According to HSE06 on r²SCAN geometries, an O atom (bonded to 3 In and 1 Ga; 3.54 Å from the defect) at an O vacancy (charge +2; the missing O was bonded to 2 In and 2 Ga; nearest metals Ga at 2.3 Å, Ga at 2.3 Å, In at 2.4 Å, In at 2.4 Å and In at 3.6 Å) in amorphous In-Ga oxide (In:Ga = 2:1) (remark: such values missed their lab check; a learned potential made the glass) has a ¹⁷O quadrupolar coupling constant C_Q of 2.58 MHz.
According to HSE06 on r²SCAN geometries, an O atom (bonded to 2 In and 1 Ga; 3.76 Å from the defect) at an O vacancy (charge +2; the missing O was bonded to 2 Ga and 1 Zn; nearest metals Ga at 1.9 Å, Zn at 2.1 Å, Ga at 2.6 Å, Ga at 3.4 Å and Ga at 3.4 Å) in amorphous phase of In-Ga-Zn-O with 1:4:1 cation stoichiometry (remark: such values missed their lab check; a learned potential made the glass; includes a lasting rearrangement of the glass) has a ¹⁷O quadrupolar coupling constant C_Q of 5.54 MHz.
According to r²SCAN, an O atom (bonded to 3 Ga; 2.60 Å from the defect) (the lower in coupling of 2 such) at an O vacancy with one H 2.4 Å away (charge -1; as H on metal; the missing O was bonded to 2 Ga and 1 Zn; the metals nearest to the vacant site are Ga at 1.5 Å, Zn at 1.7 Å, Ga at 2.1 Å, Ga at 2.6 Å and Ga at 2.9 Å) in amorphous Ga-Zn oxide (Ga:Zn = 5:1) (remark: such values missed their lab check; a learned potential made the glass; metals trap two of the electrons) has a ¹⁷O quadrupolar coupling constant C_Q of 6.09 MHz and an electric-field-gradient (EFG) asymmetry η of 0.08.
According to LAK on r²SCAN geometries, an O atom (of a hydroxyl; neighbours Ga at 1.90 Å (which has 4 O), In at 2.27 Å (6 O), In at 2.35 Å (6 O); H at 0.972 Å; 0.97 Å from the defect) at interstitial H (charge +1; as a hydroxyl; nearest metals Ga at 2.3 Å, In at 2.6 Å, Ga at 2.7 Å, In at 2.9 Å and In at 2.9 Å) in amorphous indium gallium oxide with an atomic In:Ga ratio of 1:5 (remark: such values missed their lab check; a learned potential made the glass) has a ¹⁷O quadrupolar coupling constant C_Q of -6.83 MHz and an electric-field-gradient (EFG) asymmetry η of 0.79.
According to r²SCAN, an O atom (bonded to 2 In, 1 Ga and 1 Zn; 3.57 Å from the defect) at an O vacancy holding one H (charge +1; as H on metal; the missing O was bonded to 1 In, 2 Ga and 1 Zn; nearest metals Ga at 1.9 Å, In at 2.4 Å, Zn at 2.5 Å, Ga at 2.6 Å and Ga at 3.5 Å) in amorphous phase of In-Ga-Zn-O with 3:2:1 cation stoichiometry (remark: such values missed their lab check; a learned potential made the glass; the sign means little, as η is near 1) has a ¹⁷O quadrupolar coupling constant C_Q of -2.27 MHz and an electric-field-gradient (EFG) asymmetry η of 0.99.